HSE06 with 30% exact exchange predicts that KCaBi in No. 129 (share: 30) has a HSE06 gap at a Fock exchange fraction of 30% of 1.51 eV.